FeNi$_5$ [#164], P = 2 GPa by PBEsol => electronic density of states near the Fermi level (within about 0.2 eV) 1.956 states/eV per atom, spin polarization near the Fermi level -45.60 %, largest single-site spin moment (m$_{max}$) 0.681 μ_B
NbCrGe [#189], under uniaxial strain of +3% in the [0001] direction by TPSS => electronic density of states near the Fermi level (within about 0.2 eV) 0.606 states/eV per atom
Nb (niobium) by rSCAN => electronic density of states near the Fermi level (within about 0.2 eV) 1.452 states/eV per atom, average Fermi velocity 5.801 10⁵ m/s
RuMoCN [#187] by PW91 => electronic density of states near the Fermi level (within about 0.2 eV) 0.693 states/eV per atom
Cu$_2$AlSb [#31], under uniaxial strain of -1.5% in the [001] direction by PBE => electronic density of states near the Fermi level (within about 0.2 eV) 0.326 states/eV per atom, E(ε) − E(0) 1.304 meV/atom, uniaxial stress (+ tensile, − compressive) -1.677 GPa
LaNiGa2 [Cmmm], +2.4% uniaxial strain along [010] by PBE => electronic density of states near the Fermi level (within about 0.2 eV) 0.708 states/eV per atom, E(ε) − E(0) 4.309 meV/atom, uniaxial stress (+ tensile, − compressive) 3.046 GPa
cubic vanadium nitride by PBEsol => electronic density of states near the Fermi level (within about 0.2 eV) 0.794 states/eV per atom, average Fermi velocity 4.560 10⁵ m/s
HfZr3N4 [C2/m] by LDA (VWN) => electronic density of states near the Fermi level (within about 0.2 eV) 0.313 states/eV per atom
Hf$_2$CuAl [#156], at the lattice parameters of Ti$_2$CuAl by r²SCAN => electronic density of states near the Fermi level (within about 0.2 eV) 0.464 states/eV per atom, average Fermi velocity 3.752 10⁵ m/s
VPtS$_4$ [#10], P = 1 GPa by LDA => electronic density of states near the Fermi level (within about 0.2 eV) 0.443 states/eV per atom, spin polarization near the Fermi level 69.35 %, largest single-site spin moment (m$_{max}$) 0.942 μ_B
NiAs-type chromium antimonide [#194], non-spin-polarized by PBEsol => electronic density of states near the Fermi level (within about 0.2 eV) 1.079 states/eV per atom, direction-averaged Drude plasma frequency 3.187 eV, free-carrier plasma energy in the ab plane 2.318 eV, unscreened plasma frequency along c 4.440 eV, ρ × λ (directional average) 14.59 10⁻¹⁶ Ω m², product of resistivity and electron mean free path in the ab plane 30.34 10⁻¹⁶ Ω m²
Ba$_2$NbSnO$_6$ [#123] by revTPSS (remark: doubtful) => electronic density of states near the Fermi level (within about 0.2 eV) 0.143 states/eV per atom
Ta$_6$CN$_2$ [#149] by PBE => electronic density of states near the Fermi level (within about 0.2 eV) 0.286 states/eV per atom
Ti$_2$CS$_2$ [#139], P = 2 GPa by PBE (remark: doubtful) => electronic density of states near the Fermi level (within about 0.2 eV) 0.266 states/eV per atom
TlGaBi$_2$ [#123], at the lattice parameters of TlInBi$_2$ by rSCAN (remark: doubtful: the k-mesh, or the interpolation on it, may be too coarse) => electronic density of states near the Fermi level (within about 0.2 eV) 0.485 states/eV per atom, average Fermi velocity 6.945 10⁵ m/s
rutile WO2 [P42/mnm], -3% biaxial strain in the (110) plane by PBE => electronic density of states near the Fermi level (within about 0.2 eV) 0.209 states/eV per atom